DFT results

partially F-substituted Si(100)-(2×1):H (one H per dimer atom, 3.4 H nm⁻² exchanged for F), reaction H(surface) + 1/2 F2(g) → F(surface) + 1/2 H2(g), in-plane supercell area: 1.18 nm2 | HSE06//r2SCAN+rVV10 (remark: r2SCAN+rVV10 missed its lab check on metals) | mean reaction energy (from zero up to this coverage): -3.73 eV
P21/c-phase ZrO2 with an uncompensated oxygen-vacancy concentration of 1.56% of oxygen sites, lattice-matched to the (001) plane of the polar phase at 0% biaxial strain, in its own lowest-energy orientation, Zr32O63 supercell | r2SCAN+rVV10 (remark: not checked against measurements) | mean static permittivity (at fixed strain): 19.9 | static permittivity normal to the film (at fixed strain, with its long axis along the film's normal and its twofold axis in the film's plane): 16.4 | mean optical permittivity: 5.11 | lowest principal static permittivity (at fixed strain): 16.1 | middle principal static permittivity (at fixed strain): 21.3 | highest principal static permittivity (at fixed strain): 22.4
o-Hf0.5Zr0.5O2 layer with TiN(111) contacts on both sides and a surplus of 5.6 O atoms per nm², O atom (bonded to 2 Hf at 2.11 to 2.27 Å and 2 Zr at 2.19 to 2.23 Å; 2.6 Å from the defect's centre; 4.1 Å into the orthorhombic Hf0.5Zr0.5O2 from the electrode's outer plane that the polarization points away from) at interstitial H (2.2 Å into the orthorhombic Hf0.5Zr0.5O2 from the electrode's outer plane that the polarization points away from) in a stack | r2SCAN ΔSCF (remark: atoms' shifts narrowly missed their lab check; one small model of the interface; the oxide has a head-to-head domain wall; the oxide's binding energies are probably too high) | core-level O 1s binding energy (from the Fermi level, calibrated to one measured line): 531.54 eV
monoclinic HfO2 [P21/c, no. 14], fluorine at an interstitial site, spin state with total moment 1 μB for defect charge 0 and 0 μB for defect charge -1, metastable form of the defect at charge -1 | DD-r2SCAN (remark: such values missed their lab check) | vertical emission energy if radiative (electron capture at charge 0): 2.46 eV | vertical photoionization energy (electron release from charge -1): 5.99 eV